Simulation summary

compound  space group  system  functional  remark  result
NaCl-type AlN with 25% Mg and 25% Ti substitution on the cation sublattice  -  no applied stress, one SQS realization with cell contents Al₂₄Mg₁₂Ti₁₂N₄₈  HSE06 on r²SCAN+rVV10 geometries  this method missed its lab check  calculated band gap (counting any defect levels) 1.82 eV
zinc-blende SiGe  #216  diffusion of interstitial lithium, an ordered alloy, path: the lowest for long-range travel, charge +1  HSE  a rival form or path lies close; not checked against measurements  lowest principal value of the saddle's elastic dipole less the ground state's orientation average (positive if it expands the crystal) -0.5 eV; middle principal value of the saddle's elastic dipole less the ground state's orientation average (positive if it expands the crystal) 2.5 eV; highest principal value of the saddle's elastic dipole less the ground state's orientation average (positive if it expands the crystal) 2.5 eV
low-density non-crystalline InGaZnO₄ (mass density 4.75 g/cm³)  -  Zn atom (bonded to 4 O; 3.27 Å from the defect) at interstitial H (charge +1; as a hydroxyl; nearest metals Zn at 2.4 Å, Ga at 2.5 Å, Zn at 2.7 Å, Zn at 3.3 Å and Zn at 3.3 Å)  HSE06 on r²SCAN geometries  such values missed their lab check; a learned potential made the glass; includes a lasting rearrangement of the glass  quadrupole coupling C_Q of ⁶⁷Zn 16.9 MHz
theta-Ni₂Si  #194  r2SCAN-optimized geometry  HSE06 + Boltzmann transport with a constant relaxation time  the same calculation in r2SCAN missed its lab check on Hall coefficients for a constant mean free path; the lattice has imaginary phonons at 295 K in one or more functionals  ordinary weak-field Hall coefficient at 295 K (negative if electron-like) (field along a) 0.457 ×10⁻¹⁰ m³/C; ordinary weak-field Hall coefficient at 295 K (negative if electron-like) (field along c) 1.85 ×10⁻¹⁰ m³/C; ordinary weak-field Hall coefficient at 295 K (negative if electron-like) (averaged over directions) 0.923 ×10⁻¹⁰ m³/C
H₂Se(ads) on a-HfO₂, OH site density 6.7 /nm²  -  non-dissociative adsorption, θ = 0.84 nm⁻²  rev-vdW-DF2//r²SCAN+rVV10  not checked against measurements; one small patch, and a learned potential made the glass  adsorption energy (negative if bound) -0.54 eV
rutile-structured TiO₂  -  (111)-oriented film under +0.5% epitaxial strain, C2/c symmetry, axes of the ideal rutile cell, a ≤ b  r²SCAN+rVV10  this method missed its lab check; its symmetry isn't settled; r2SCAN+rVV10 missed a lab check of how strain shifts anatase's soft mode; undoped rutile TiO2 comes out much too soft  soft-mode frequency along a 93 cm-1; soft-mode frequency along b 93 cm-1; soft-mode frequency along c 93 cm-1; soft-mode share of the ionic permittivity along a 0.19; soft-mode share of the ionic permittivity along b 0.19; soft-mode share of the ionic permittivity along c 0.75
Si3N4  -  recoiling Si atom, β-Si3N4 structure, bonded to 4 N, 182-atom cell at 0 K, kicked along [-0.9 -0.1 1 -0.09], 56° from pointing at a bonded neighbour, on a line that passes 1.3 Å from the N atom 3.0 Å ahead, one trajectory after a recoil of 81 eV  PBEsol on r²SCAN geometries  not checked against measurements  potential energy over the perfect crystal's (at the trajectory's highest frame) 52.18 eV
H-free amorphous silicon oxycarbide with 9 at.% C (Si₄₂C₁₀O₆₄ model)  -  reaction Si-O + H2O → Si-OH + H-O of one molecule with one Si-O bond, at a representative 1.61 Å Si–O bond, attacked Si coordinated by 4 O, leaving O by 2 Si, Si–O–Si angle 129°, before adsorption of the molecule  r²SCAN+rVV10  the glass is a bond-switching model  Bader charge of the attacked Si 3.27 e; Bader charge of the leaving O -1.63 e
Mg-doped polar orthorhombic ZrO₂ (Pca2₁) with Mg on 3.12% of cation sites and charge-compensating vacancies on 1.56% of O sites  -  (001)-oriented film, ε = -3% (biaxial), one Zr₃₁MgO₆₃ special quasirandom structure, monodomain, x1 along the long cell axis, x3 along P referenced to fluorite  r²SCAN+rVV10  not checked against measurements  elastic constant C11 446 GPa; elastic constant C22 376 GPa; elastic constant C33 416 GPa; elastic constant C23 161 GPa; elastic constant C13 143 GPa; elastic constant C12 217 GPa
gaseous TaI  -  name: tantalum monoiodide  PBE0-D3(BJ)//ωB97X-D3(BJ)  not checked against measurements; a ground state's spin is unsure  vertical ionization energy 7.04 eV; adiabatic ionization energy 6.97 eV
gas-phase dissociation SiI(NMe2)3 → SiI(NMe2)2 + NMe2  -  -  PBE0-D3(BJ)//ωB97X-D3(BJ)  not checked against measurements  bond dissociation energy at 0 K 3.87 eV
gaseous GeF4(PMe3)  -  name: tetrafluoro(trimethylphosphine)germanium  ωB97M-V without VV10//ωB97X-D3(BJ)  -  dipole moment 8.54 D